Compound  System  Method  Result
Pca2₁ HfO2 with Y on 6.25% and P on 6.25% of the cation sites  zero stress, one Hf28Y2P2O64 special quasirandom structure (SQS)  r2SCAN+rVV10  Bader charge of Y (average) 2.26 e; Bader charge of Hf (average) 2.73 e; Bader charge of P (average) 3.85 e; Bader charge of O (average) -1.38 e
Pca2₁ HfO2 with 6.25% Y on cation sites, compensated by vacancies on 1.56% of O sites  polar-phase (001) in-plane lattice, ε_∥ = -3%, this phase in its lowest-energy epitaxial orientation, single quasirandom Hf30Y2O63 supercell  r2SCAN+rVV10  Bader charge of Y (average) 2.23 e; Bader charge of Hf (average) 2.72 e; Bader charge of O (average) -1.37 e